DFT results

Formula  Symmetry  System  Functional  Remark  Result
tetragonal In2AlAsSb2  I-4m2  (100)-oriented surface, t_film = 6.6 Å  HSE06  -  electron affinity (EA) 4.45 eV
orthorhombic Mg2Ir2Al  Immm  -  r²SCAN  -  a 3.857 Å; unit-cell edge length b 5.590 Å; lattice parameter c 7.777 Å; mass density 9.111 g/cm^3; mean nearest-neighbour distance 2.577 Å; shortest interatomic contact 2.450 Å
monoclinic Ag3Zn4Al2  C2/m  neutral vacancy on the Ag sublattice (next to 2 Ag, 3 Al and 7 Zn), 36 atoms per supercell, pure elements as reference  r2SCAN+D4  -  energy of formation 0.57 eV
Sr2NiCu3Si2  P3m1  (11-20) surface, 4.1 Å film  r²SCAN  -  mean nearest-neighbour distance 2.465 Å; distance between the top and bottom atomic planes of the slab 2.285 Å; shortest interatomic contact 2.195 Å
hexagonal Ca3PdIn3Ge2  P-62m  -  r2SCAN+SOC  -  D(E) averaged from about 0.2 eV below to about 0.2 eV above EF 0.248 states/eV per atom
La8Pd2Se2S3O  C2/m  -  MACE-MPA-0 (machine-learned potential)  -  volume per atom 25.8 A^3/atom
tetragonal TaGeSb  P4/nmm  (100)-oriented surface, t_film = 11.1 Å  r2SCAN+SOC  doubtful: it includes the strain energy of another functional's geometry  surface energy 1.50 J/m2
trigonal CsRbPtC2  P3m1  -  GW (G₀W₀@r2SCAN)  -  theoretical min. direct gap 1.944 eV
tetragonal ZnAl3  P4/mmm  -  PBEsol  -  D(E) averaged from about 0.2 eV below to about 0.2 eV above EF 0.401 states/eV per atom
monoclinic HfWTi2O8  C2  neutral interstitial Hf, 36-atom supercell  r²SCAN  -  D(E) averaged from about 0.4 eV below to about 0.4 eV above EF 0.239 states/eV per atom; spin polarisation near the Fermi level 56.27 %; total spin magnetic moment of the cell 3.976 μ_B; maximum spin magnetic moment on a single atom 0.588 μ_B
orthorhombic LuNiAl2  Cmcm  (001)-oriented surface, t_film = 13.5 Å  v2-sregTM  -  theoretical energy gap 0.00 eV
rhombohedral MoRuCoSi3  R3m  Mn on the Mo site (4-fold site), site fraction 1/6  r2SCAN+rVV10  -  ΔE_sub 0.25 eV
monoclinic Sn2Ge3Se4Te  Cm  (010)-oriented surface, t_film = 4.1 Å  HISS+SOC  -  electron affinity (EA) 3.77 eV
trigonal Sc2AgAuAl2  P3  -  PBEsol  -  theoretical energy gap 0.00 eV
monoclinic Al2PSb  Cm  Ge on the Al site (site 6 of 6), site fraction 1/18  HSE06  -  theoretical maximum gap around the Fermi energy 1.123 eV; theoretical electronic gap between occupied and empty levels 0.000 eV
tetragonal V3C2  P4/mbm  -  LAK  -  volume per atom 9.5 A^3/atom
triclinic Ag2CuAsO4  P1  Cl on the O site (site 3 of 4), site fraction 1/16  r2SCAN+rVV10  doubtful: it includes the strain energy of another functional's geometry  ΔE_sub 1.04 eV
tetragonal V8O  P42/mnm  -  PBEsol  -  elastic stiffness coefficient c33 348.1 GPa; elastic stiffness coefficient c44 59.85 GPa; polycrystalline Poisson's ratio ν (Hill average) 0.345; longitudinal sound velocity vl (polycrystalline) 6.988 km s⁻¹; transverse elastic wave velocity in the polycrystal 3.400 km s⁻¹; θD from elastic constants 495.1 K
rhombohedral Tl2O  R-3m  neutral vacancy on the Tl sublattice (site 1 of 2), 24-atom cell, O-rich growth conditions  SevenNet-0 (machine-learned potential)  doubtful: it includes the strain energy of another functional's geometry  energy of formation -0.36 eV
tetragonal Ga3AlSb4  P-4m2  -  r²SCAN  -  a 4.350 Å; lattice parameter c 12.26 Å
tetragonal Cs2PdI2Cl4  I4/mmm  Sr on the Cs site, site fraction 1/8  GAM  doubtful: it includes the strain energy of another functional's geometry  ΔE_sub -0.68 eV
orthorhombic HgZnS2  Pna21  -  r²SCAN  -  mh* (harmonic average over directions) 0.310 m₀
Mo2GaC MAX phase  P63/mmc  Si on the C site, site fraction 1/8  vdW-DF3-opt2  -  D(E) averaged from about 0.4 eV below to about 0.4 eV above EF 0.559 states/eV per atom
monoclinic SiTe  C2  -  HSE06+D3  -  volume per atom 31.1 A^3/atom
trigonal Fe6Co5Ni  P-3m1  (10-10)-oriented surface, t_film = 6.9 Å  PBEsol  doubtful: the result may have an error that comes from the set-up or the analysis  maximum spin magnetic moment on a single atom 2.930 μ_B
anti-PbCl2-type Rb2Te  -  (001)-oriented surface, t_film = 10.9 Å  HSE12s+SOC  -  theoretical min. direct gap 2.083 eV
tetragonal Sr2YCu3O6  P4/mmm  (101)-oriented surface, t_film = 7.1 Å  r²SCAN  -  surface energy 0.97 J/m2
tetragonal ScHf4In5  P4/mmm  neutral In-on-Sc antisite, 40-atom supercell  PBEsol  -  D(E) averaged from about 0.4 eV below to about 0.4 eV above EF 0.629 states/eV per atom
monoclinic RbKBi2O4  C2  (100)-oriented surface, t_film = 6.5 Å  PBEsol  -  theoretical min. direct gap 2.312 eV
Y2Au3Al4Sn  C222  Zn substituting for Al (site 1 of 3), 1 in 12  BEEF-vdW  doubtful: it includes the strain energy of another functional's geometry  ΔE_sub 0.59 eV
AgCu6  Immm  (010) surface, 7.0 Å film  CHGNet 0.3.0 (machine-learned potential)  -  surface energy 0.95 J/m2
orthorhombic Sc2NiIn2Sn4  Cmmm  (100)-oriented surface, t_film = 4.2 Å  HSE06  -  theoretical energy gap 0.00 eV